Computed values

At the DD-PBE0 on HSE06 geometries level, a H interstitial neighboring an Al-on-Hf substitution in monoclinic hafnium oxide (charge +1, spin 1/2, about C1 symmetry, nucleus: Hf with 7 O at 2.03 to 2.20 Å, 2.2 Å from the atom with the most spin) (remark: a lower, rearranged state exists) shows a spin density integrated over the atom's Voronoi cell of -0.011 electrons.

According to r2SCAN on HSE06 geometries, a F interstitial neighboring Au at a substitutional site in diamond cubic silicon (charge -1, spin 1/2, about Cs symmetry, nucleus: Si with 4 Si at 2.35 to 2.36 Å, 3.79 Å from the atom with the most spin) (remark: sensitive to the k-mesh) has a spin density integrated over the atom's Voronoi cell of 0.034 electrons.

According to HSE06 hybrid DFT, an O interstitial neighboring an As-on-Si substitution in 4H-silicon carbide (4H polytype, charge 0, spin 1/2, on the quasi-cubic site of Si, about C1 symmetry, nucleus: Si with 4 C at 1.88 to 1.89 Å, 2.73 Å from the atom with the most spin) (remark: this charge is never the stable one; probably depends on the cell's size) has a spin density integrated over the atom's Voronoi cell of 0.055 electrons, a site-projected net spin of s character (PAW sphere) of 0.003 electrons, a net p-electron spin within the atom's projector augmented-wave sphere of 0.005 electrons and a d-projected spin magnetization within the atom's PAW sphere of 0.011 electrons.

At the HSE06 hybrid DFT level, interstitial C in beta-Si3N4 (space group P63/m) (charge 0, spin 1, about Cs symmetry, nucleus: Si with 4 N at 1.72 to 1.74 Å, 3.3 Å from the atom with the most spin, mean of 2 alike) shows a spin density integrated over the atom's Voronoi cell of 0.001 electrons, a site-projected net spin of s character (PAW sphere) of 0.001 electrons and a net p-electron spin within the atom's projector augmented-wave sphere of 0.001 electrons.